Relaxed structures from a DFT study of these cases:
- perovskite SrTiO3 with 4 Pb for Sr in 8 formula units; one quasi-random cell, stress-free
- perovskite PbTiO3; stress-free

They can include metastable forms, forms that only their symmetry keeps from distorting, and reference structures, such as a clean host or a free molecule. Many lattices were held, and may come from another functional. Learned potentials proposed many of the starting structures, and made any amorphous part.

A crystal, started in the perovskite structure (PbSrTi2O6), relaxed in PBEsol with the lattice free:
{"group": "P4_2mc", "cell": {"a": 7.78, "c": 8.015}, "sites": [["O", "4d", 0, 0.2392, 0.7393], ["O", "4d", 0, 0.2563, 0.2298], ["O", "4e", 0.246, 0.5, 0.7336], ["O", "4e", 0.2505, 0.5, 0.2269], ["O", "8f", 0.237, 0.2534, 0.4854], ["Pb", "2b", 0.5, 0.5, 0.0299], ["Pb", "2c", 0, 0.5, 0.027], ["Sr", "2a", 0, 0, 0.0082], ["Sr", "2c", 0, 0.5, 0.5095], ["Ti", "8f", 0.2469, 0.2504, 0.76]]}

A crystal, started in the perovskite structure (PbSrTi2O6), relaxed in r2SCAN+rVV10 with the lattice free:
{"group": "P4_2mc", "cell": {"a": 7.794, "c": 8.01}, "sites": [["O", "4d", 0, 0.2397, 0.7388], ["O", "4d", 0, 0.2562, 0.2321], ["O", "4e", 0.2467, 0.5, 0.733], ["O", "4e", 0.2499, 0.5, 0.2286], ["O", "8f", 0.2387, 0.2522, 0.4855], ["Pb", "2b", 0.5, 0.5, 0.0297], ["Pb", "2c", 0, 0.5, 0.0272], ["Sr", "2a", 0, 0, 0.0059], ["Sr", "2c", 0, 0.5, 0.5066], ["Ti", "8f", 0.2467, 0.2507, 0.7597]]}

A crystal, started in the perovskite structure (PbSrTi2O6), relaxed in LDA with the lattice free:
{"group": "P4_2mc", "cell": {"a": 7.723, "c": 7.865}, "sites": [["O", "4d", 0, 0.2342, 0.7409], ["O", "4d", 0, 0.2608, 0.2325], ["O", "4e", 0.2414, 0.5, 0.7351], ["O", "4e", 0.2545, 0.5, 0.2291], ["O", "8f", 0.238, 0.2531, 0.4885], ["Pb", "2b", 0.5, 0.5, 0.0246], ["Pb", "2c", 0, 0.5, 0.0225], ["Sr", "2a", 0, 0, 0.0049], ["Sr", "2c", 0, 0.5, 0.5047], ["Ti", "8f", 0.247, 0.2505, 0.7574]]}
